| formula | space group | system | theory | remark | result |
|---|---|---|---|---|---|
| bare copper(111) | - | 1,2-ethanedithiol adsorbed, 0.88 nm² supercell | optB88-vdW//r2SCAN+rVV10 | not checked against measurements | adsorption energy for molecular (undissociated) adsorption, negative if favourable -0.96 eV |
| rutile-structured TiO2 with Sr-for-Ti and F-for-O substitutions (1 and 2, respectively, per 16-f.u. supercell) | - | energetically preferred among sampled configurations, mechanically free, P1 structure | HSE06 on r2SCAN+rVV10 geometries | not checked against measurements; the rutile cell can't hold a distortion that may lower it | computed bandgap 3.5 eV |
| one Rh atom on suspended single-layer 1T-TiS2 with a closest-spaced pair of V_S, one per face | - | - | rev-vdW-DF2 on r2SCAN+rVV10 geometries | not checked against measurements; the empty opening is metastable; assumes that the spin changes freely | cross-layer diffusion barrier from the global-minimum site 0.70 eV |
| cleavage of the Si–O bond by aqueous HF2⁻ in the Si(OH)3-OSi(OH)3 cluster model of SiO2 | - | 2 additional explicit H₂O, etchant at 1 mol L⁻¹, associative reaction path | PBE0-D3(BJ)/SMD//B3LYP-D4 | this method missed its lab check; the change with temperature is unreliable | log₁₀(k_TST/s⁻¹) per bond (80 °C, [etchant] = 1 M) 5.3 |
| aqueous [Zr(C6H5O7)(OH)(H2O)4] | - | square antiprismatic, singlet, ligand bound by 1 alcohol O and 2 carboxyl O, protonated at carboxyl O; ligand, in any protonation state: citrate | ωB97M-V/SMD//B3LYP-D4 with no outer waters | - | HOMO energy level (E_HOMO) -9.503 eV; lowest unoccupied molecular orbital (LUMO) energy (state may be diffuse) 0.562 eV; continuum-model energy of solvation -307.7 kJ mol⁻¹; dipole moment 24.60 D |
| zirconium nitride (ZrN) | Fm-3m, cubic | freestanding nanowire (growth direction [110], diameter 0.61 nm), modeled as a periodic Zr4N4 cell of 8 atoms | r2SCAN meta-GGA | magnetic here, unlike the bulk, perhaps spuriously | largest local magnetic moment on any atom 0.41 μB; minimum local magnetic moment (negative if antiparallel to the largest) -0.41 μB; Σμ_i over all atoms in the 8-atom cell 0.00 μB |
| gas-phase reaction ZrCl(OH)3 → ZrCl(OH)2 + OH | - | - | a collision-limit estimate on CCSD(T)//PBE0-D3(BJ) | not checked against measurements | log₁₀ of the upper-bound high-pressure-limit rate coefficient in s⁻¹ at 200 °C -40.1; log₁₀ of the upper-bound high-pressure-limit rate coefficient in s⁻¹ at 300 °C -30.2; log₁₀ of the upper-bound high-pressure-limit rate coefficient in s⁻¹ at 400 °C -23.2 |
| Mo(NH)Cl4* decomposition to Mo(NH)Cl3* + Cl* over Mo/N-terminated β-Mo2N(001) | - | - | rev-vdW-DF2 | this method puts whole depositions too far uphill; the program warned about an electronic state | reaction energy with each species adsorbed separately -0.72 eV |
| clean Si(001)-(2×1) | - | reaction NH3(g) → NH2* + H* (dissociative adsorption) at neighbouring atoms of two dimers in one row (bare Si and bare Si), 2.36 nm² surface cell | RPBE//r2SCAN+rVV10 | r2SCAN+rVV10 missed its lab check on barriers; the path was followed in a higher electronic state | activation energy with respect to the adsorbed reactant 1.05 eV; E_TS relative to separated reactants -0.04 eV; reverse activation energy 1.37 eV |
| atomic H adsorbed on Ni-terminated δ-Ni2Si(100) (axes b < a < c) | - | - | RPBE//rev-vdW-DF2 | the same calculation in rev-vdW-DF2 missed its lab check | formation energy E_f with respect to gaseous H2 -0.18 eV |
| polar orthorhombic (Pca21) ZrO2 with Nb on 3.12% of the cation sites and N on 1.56% of the anion sites | - | stress-free, one quasi-random Zr31NbO63N cell, single domain, axis 1 the long one and 3 along the polarization as counted from fluorite | r2SCAN meta-GGA | not checked against measurements | piezoelectric charge coefficient (d33) -1.7 pm/V; piezoelectric charge coefficient (d31) -4.6 pm/V; piezoelectric charge coefficient (d32) -3.2 pm/V; piezoelectric charge coefficient (d15) -4.3 pm/V; piezoelectric charge coefficient (d24) 9.2 pm/V; effective d33,f of a film clamped by its substrate, along c -3.92 pm/V |
| Rh(Me-amd) adsorbed on Rh(111) | - | Me-amd: N,N'-dimethylacetamidinate | rev-vdW-DF2 | this method missed its lab check | formation energy referenced to solid Rh and gas-phase CH4, NH3 and H2 4.47 eV |